freestanding corundum-type Ga2O3 (α phase, R-3c) nanosheet with (11-20) faces and a thickness of 5 cation layers, indexing cell: 5.0 × 5.0 × 13.4 Å, adsorbates: none by r2SCAN+rVV10 (remark: not checked against measurements) → effective coordination number in cation layer 1 (counted from the surface, mean of both faces) 4.3, effective coordination number in cation layer 2 (counted from the surface, mean of both faces) 5.3, effective coordination number in cation layer 3 (counted from the surface, mean of both faces) 5.7
V at the coincidence interface of Cu(111) with β-Si3N4(0001), most stable site, one solute atom per 0.50 nm², matched at 9:1 surface cells, rotated by 0°, Si3N4 strained by -0.3% and -0.3% by r²SCAN (remark: an idealized interface, with no sites tried inside the Si3N4) → shortest V-N distance from the solute 1.93 Å, shortest V-Cu distance from the solute 2.49 Å, shortest V-Si distance from the solute 2.60 Å, Bader charge of the V solute 1.15 e, Hirshfeld magnetic moment of the V solute 1.80 μB, Voronoi volume of the V solute 12.6 Å³
TlTe (thallium monotelluride) [I4/mcm, no. 140], at the r2SCAN equilibrium geometry by r2SCAN + spin-orbit coupling + Boltzmann transport with a constant mean free path (remark: the same calculation in r2SCAN missed its lab check; without dispersion, so weakly bound layers or chains may lie too far apart; a component's sign depends on the scattering that is assumed; so anisotropic that a polycrystal's value can lie far from the mean) → ordinary weak-field Hall coefficient at 295 K (negative if electron-like) (field along a) 5.49 ×10⁻¹⁰ m³/C, ordinary weak-field Hall coefficient at 295 K (negative if electron-like) (field along c) 47.9 ×10⁻¹⁰ m³/C, ordinary weak-field Hall coefficient at 295 K (negative if electron-like) (averaged over directions) 19.6 ×10⁻¹⁰ m³/C
parallel-aligned GaSe homobilayer halfway along the AbbA BccB to AbbA CaaC switching pathway, stacking read from the bottom up, capitals denote anions, electrostatically doped in a symmetric double-gate geometry, carrier temperature 300 K, ions clamped by r2SCAN+rVV10 (remark: not checked against measurements) → electronic free energy relative to AbbA BccB stacking with 3×10¹³ electrons per cm² 13.91 meV per unit cell
dielectric stack of HfO2 on nitrided SiO2 on the (001) surface of silicon, model's 5 O atoms bonded to two Hf in the amorphous HfO2 in a stack by PBEsol on HSE06 geometries (remark: atoms' shifts narrowly missed their lab check; one small model of the interface; includes this model's interface dipole) → mean initial-state O 1s binding-energy shift (relative to the mean line inside the amorphous SiO2 on the channel's upper face) -0.64 eV, lowest initial-state O 1s binding-energy shift (relative to the mean line inside the amorphous SiO2 on the channel's upper face) -0.87 eV, highest initial-state O 1s binding-energy shift (relative to the mean line inside the amorphous SiO2 on the channel's upper face) -0.43 eV
bulk crystalline ZnF2 [P42/mnm], etch reaction ZnF2(s) + CH3OH(g) → ZnF(OCH3)(g) + HF(g) by r2SCAN+rVV10 → overall reaction energy per atom removed 3.21 eV
loss of one H atom from adsorbed CH3N(C)CH2CCH2 to the Ni(111) surface, leaving CH3N(C)CH2CCH* and H* by harmonic transition-state theory on r2SCAN+rVV10//rev-vdW-DF2 (remark: the same calculation in rev-vdW-DF2 missed its lab check on barriers) → log10 of the forward rate constant in s⁻¹ (200 °C) 11.3, log10 of the forward rate constant in s⁻¹ (300 °C) 11.6, log10 of the forward rate constant in s⁻¹ (400 °C) 11.8, log10 of the backward rate constant in s⁻¹ (300 °C, per site at unit coverages) 4.4
amorphous In-Ga-Zn-O (In:Ga:Zn = 1:1:4), O atom (bonded to 1 Ga and 3 Zn at 1.86 to 2.09 Å), pristine structure from quench run 1 by r²SCAN (remark: such values missed their lab check; a learned potential made the glass) → quadrupole coupling C_Q of ¹⁷O 2.16 MHz, field-gradient asymmetry η 0.75
RuO4 on Ru(0001) with 5.9 preadsorbed CO per nm², periodic surface cell of 1.02 square nanometres by rev-vdW-DF2 (remark: this method missed its lab check on clean surfaces; a pose with a barely broken bond is lower; an adsorbed state may be short-lived; it may split as it lands; a ligand has nearly left the adsorbed molecule; it binds differently on the clean surface) → change in adsorption energy from the clean surface (positive if weaker) 1.96 eV
hydroxyl-terminated α-Al2O3(0001) (15.3 μ-OH/nm²), loss peak (mostly the O-H stretch of OH bonded to two Al; the lower in wavenumber of 2 such) in the infrared difference spectrum (after less before, reacting groups only, field normal to the surface, 20 cm-1 line width) of the step O-H* + SiMe3Cl → O-SiMe3* + HCl, slab model with a cell area of 1.4 nm² by r2SCAN+rVV10 (remark: not checked against measurements; the product may have lower forms) → infrared intensity lost (per cell, as that of one line of the same height) 7.1 km/mol
hydroxylated monoclinic HfO2(-111) surface (2.3 terminal OH/nm², 2.3 bridging OH/nm²), F atom (in F5W; bonded to W, and to Hf of the surface; F-W 2.10 Å, F-surface Hf 2.13 Å; one of 2 alike) of the adsorbed product of the step O-H* + WF6 → O-WF5* + HF, θ = 0.76 nm⁻² by r2SCAN on r2SCAN+rVV10 geometries (remark: the product may have lower forms) → Bader charge of F (ground state) -0.71 e, Bader charge of F (with the core hole, counting its charge) -0.01 e, adsorbate's gain of Bader electrons with the core hole (which overstates the charge transfer) 0.23, range of the initial-state F 1s shifts over the like atoms (highest less lowest) 0.08 eV
otherwise H-covered Si(001)-2×1, with its top layer of Ge, band of the symmetric Ge-B stretch of BH2 bonded to two Ge (one mode per cell) at the reacting site after the step B2H6(g) → BH3* + BH3(g) (at the two atoms of one dimer (bare Ge and bare Ge)), slab model with a cell area of 2.4 nm² by r2SCAN+rVV10 (remark: the product may have lower forms) → mean length of the stretching bonds 2.161 Å, Cartesian force constant between the bond's two atoms (along the bond) 5.8 eV/Å², share of the named motion in the band 79 %
gas-phase addition MoO2(acac)2 + SiH4 → MoH(O)(SiH3O)(acac)2, acac: acetylacetonate by ωB97M-V//ωB97X-D3(BJ) (remark: not checked against measurements) → reaction enthalpy at 298 K -22.9 kJ/mol, Gibbs energy of reaction at 100 °C and 1 bar 33.7 kJ/mol, Gibbs energy of reaction at 200 °C and 1 bar 49.3 kJ/mol, Gibbs energy of reaction at 300 °C and 1 bar 64.9 kJ/mol, Gibbs energy of reaction at 400 °C and 1 bar 80.4 kJ/mol
reaction in water of the HF2⁻ anion with the silicon nitride model compound SiF3-NHSi(OH)3 to break the Si–N bond, extra explicit waters: 3, etchant: 1 M, mechanism: associative by ωB97M-V/C-PCM//B3LYP-D4 (remark: this method missed its lab check; the vibrations don't confirm a saddle) → Gibbs energy of the first transition state relative to the separated reactants (Si-F forms and H transfer, 25 °C) 18.1 kJ/mol
pristine surface of amorphous InGaZnO4, C atom (bonded to 3 H and C; one of 2 alike) of intact adsorbed iPrOH, θ = 0.86 nm⁻² by r2SCAN+rVV10 (remark: one small patch, and a learned potential made the glass) → shortest bond length C-H 1.09 Å, longest bond length C-H 1.10 Å, bond length C-C 1.51 Å, height above the adsorbate-free surface's top heavy atom 1.4 Å
gaseous GeH3NHNH2 by ωB97X-D3(BJ) → dipole moment 1.90 D